CrPd₄, (001) surface slab, roughly 8 Å in thickness, outermost Cr sites occupied by Ta by HSE -> magnetic moment 0.5 μB/atom
tetragonal AgAuIn(110) surface (space group #107), 12.6 Å thin film by MVS -> average DOS within approximately ±0.2 eV of the Fermi level 0.315 states/eV per atom